First-principles data

RPBE predicts that Mo self-diffusion along the Σ3 (112)[1-10] symmetric tilt grain boundary in bcc Mo (remark: the same calculation in r2SCAN missed its lab check; may depend on the cell's width) has a self-interstitial migration barrier along [1-10] (Mo) of 1.03 eV.
PBEsol predicts that Mo self-diffusion along the coincidence interface of Mo(110) with Ta-terminated WC-type TaN(0001) (15:14 coincidence cell, rotation angle 0.4°, TaN strained by 1.4% and -0.7%) (remark: the same calculation in r2SCAN missed its lab check; an idealized interface; metastable, as the host can rebuild around the defect) has a self-interstitial migration barrier along [-111] (Mo) of 0.81 eV and a self-interstitial migration barrier along [1-12] (Mo) of 0.44 eV.